{"formula": "I-42d ZnSnAs2(100) on P4/nmm Bi2OS2(001)", "xc": "r2SCAN+rVV10", "work per unit area to separate the interface into two free surfaces [J m⁻²]": 0.405, "shortest film–substrate distance [Å]": 2.52, "interfacial dipole [eV]": 0.00757}
{"formula": "I4/mmm MoSi2(001) on Pm-3m KZnF3(100)", "xc": "r2SCAN+rVV10", "remark": "this method failed a lab check: work of separation", "work per unit area to separate the interface into two free surfaces [J m⁻²]": 1.11}